Calculated properties

Q: What does HSE06-D3(BJ)//r2SCAN+rVV10 give for the reaction Al* + F* + SiCl4(g) → AlCl* + SiFCl3(g) at a top Al atom (originally bonded to 5 F) on glassy AlF3 (1.39 nm² surface cell) (remark: not checked against measurements; one site of one small amorphous model)?
A: The ΔE of ligand uptake is -0.20 eV.

Q: What does rev-vdW-DF2//r2SCAN+rVV10 give for the reaction AlCl* + F* + SiCl4(g) → AlCl2* + SiFCl3(g) at a top Al atom (originally bonded to 2 O and 2 F) on amorphous Al2O3 surface with an F coverage of 7.2 nm⁻² (1.11 nm² surface cell) (remark: not checked against measurements; a state may be metastable; one patch of a glass that a learned potential made; the surface is metastable, as it has a lower form)?
A: The ΔE of ligand uptake is -0.16 eV.

Q: What does rev-vdW-DF2//r2SCAN+rVV10 give for the reaction Zr* + F* + CH4(g) → Zr(CH3)* + HF(g) at the added Zr atom (originally bonded to 6 F) on β-ZrF4(100) with one added ZrF4 unit (1.54 nm² cell) (remark: not checked against measurements)?
A: The ΔE of ligand uptake is 2.37 eV.

Q: What does rev-vdW-DF2//r2SCAN+rVV10 give for the reaction In* + F* + Ga(NMe2)3(g) → In(NMe2)* + GaF(NMe2)2(g) at a top In atom (originally bonded to 3 O and 3 F) on fluorinated bixbyite In2O3(111), with 3.4 F per nm² (1.78 nm² cell) (remark: not checked against measurements)?
A: The ΔE of ligand uptake is 0.02 eV.